r²SCAN+rVV10 predicts that CrSeBr [P3m1, no. 156] has a mean atomic volume of 23.1 A^3/atom.
r²SCAN+rVV10 gives Ba2FeTe3 [Pnma, no. 62] a mean atomic volume of 35.4 A^3/atom.
r²SCAN predicts that Y6Co2Al [Immm] has a mean atomic volume of 25.2 A^3/atom.
r²SCAN gives Co5Ni4 [I4/mmm, no. 139] a mean atomic volume of 10.6 A^3/atom.
r²SCAN predicts that HfTiSnC [P63mc, no. 186] has a mean atomic volume of 16.1 A^3/atom.
r²SCAN predicts that La2PdZn4Ga3 [P-4m2, no. 115] has a mean atomic volume of 19.5 A^3/atom.
r²SCAN gives NiRhPtZn [F-43m, no. 216] a mean atomic volume of 13.2 A^3/atom.
r²SCAN predicts that ZrNiSi2 [Cmcm, no. 63] has a mean atomic volume of 14.5 A^3/atom.
r²SCAN gives YPd2GaSi [P4/nmm, no. 129] a mean atomic volume of 17.6 A^3/atom.
r²SCAN+rVV10 predicts that C12H13ClN2O4 [P21, no. 4] has a mean atomic volume of 9.7 A^3/atom.
r²SCAN+rVV10 gives C11H9ClO4 [P21, no. 4] a mean atomic volume of 9.4 A^3/atom.
r²SCAN+rVV10 predicts that Ba2LaZnSe5 [Cmc21] has a mean atomic volume of 29.8 A^3/atom.